{"formula": "dissociation of adsorbed cyclo[C(CHCH3)CHCHCHCH] into cyclo[C(CHCH2)CHCHCHCH]* and H* on Ru(0001)", "xc": "r2SCAN+rVV10//rev-vdW-DF2", "remark": "the same calculation in rev-vdW-DF2 missed its lab check", "reaction barrier measured from the adsorbed reactant [eV]": 0.54, "transition-state level on the energy profile, with the gas-phase reactant as zero [eV]": -3.67}
{"formula": "the reaction Al(N(CH3)3)* → Al* + N(CH3)3* on Mo(110)", "xc": "optB88-vdW//rev-vdW-DF2", "remark": "the same calculation in rev-vdW-DF2 missed its lab check", "reaction barrier measured from the adsorbed reactant [eV]": 0.91}
{"formula": "NH2NH* → NH2N* + H* on Rh(211)", "xc": "r2SCAN+rVV10//rev-vdW-DF2", "remark": "the same calculation in rev-vdW-DF2 missed its lab check; the slab's lower magnetic state isn't used", "reaction barrier measured from the adsorbed reactant [eV]": 1.24}
{"formula": "Si2H6(ads) → 2 SiH3(ads) on IrSi(011) (Si termination, cell axes b < a < c)", "xc": "rev-vdW-DF2", "remark": "this method missed its lab check; it probably has a faster way to split; only an estimate, as no saddle converged; further bonds break past the saddle", "reaction barrier measured from the adsorbed reactant [eV]": 0.60, "transition-state level on the energy profile, with the gas-phase reactant as zero [eV]": 0.15}
{"formula": "the reaction SiF2I2* → SiFI2* + F* on Si-terminated C49-TiSi2(021) (axes a < c < b)", "xc": "RPBE//rev-vdW-DF2", "remark": "the path may rise further; only an estimate, as no saddle converged; the reactant is unbound in this method, so this means little", "reaction barrier measured from the adsorbed reactant [eV]": 0.82}
{"formula": "the reaction CNH* → NH* + C* on Ir(111)", "xc": "RPBE//rev-vdW-DF2", "reaction barrier measured from the adsorbed reactant [eV]": 2.21}
{"formula": "the reaction Ta(NH2)Cp(CO)* → Ta(NH2)(Cp)* + CO* on N-terminated ε-TaN(10-11)", "xc": "optB88-vdW//rev-vdW-DF2", "remark": "the same calculation in rev-vdW-DF2 missed its lab check", "reaction barrier measured from the adsorbed reactant [eV]": 1.61}